Computed values

We ran HSE06 hybrid DFT on intermetallic TaNbCr4 (F-43m) (remark: without LO-TO splitting) and found that its maximum zone-center phonon frequency (no LO-TO splitting) is 415 cm^-1.
When CaZn4O5 (calcium zinc oxide) (C2/m) is calculated with MACE-MPA-0 (machine-learned potential) (remark: without LO-TO splitting), the maximum zone-center phonon frequency (no LO-TO splitting) is 495 cm^-1.
We ran PET-OMAD-S (machine-learned potential) on Sn4SSe3 (R-3m) (uniaxial strain ∥ [1-100]: -2.4%) (remark: without LO-TO splitting) and found that its maximum zone-center phonon frequency (no LO-TO splitting) is 196 cm^-1.
We ran DFT (PBEsol) on intermetallic AuPdSn (P4/nmm) (remark: without LO-TO splitting) and found that its maximum zone-center phonon frequency (no LO-TO splitting) is 172 cm^-1.
When Na2SiSeO6 (R3) (+2.25% equibiaxial strain in (11-20)) is calculated with r2SCAN+D4 (remark: without LO-TO splitting), the maximum zone-center phonon frequency (no LO-TO splitting) is 776 cm^-1.
When Al5N2P2Sb (R3m) is calculated with r2SCAN meta-GGA (remark: without LO-TO splitting), the maximum zone-center phonon frequency (no LO-TO splitting) is 721 cm^-1.
When Hf4GeSn3 (P-43m) is calculated with PET-OMat-S (machine-learned potential) (remark: without LO-TO splitting), the maximum zone-center phonon frequency (no LO-TO splitting) is 197 cm^-1.
We ran PET-OMat-S (machine-learned potential) on Hg5S2SeTe2 (R3m) (remark: without LO-TO splitting) and found that its maximum zone-center phonon frequency (no LO-TO splitting) is 248 cm^-1.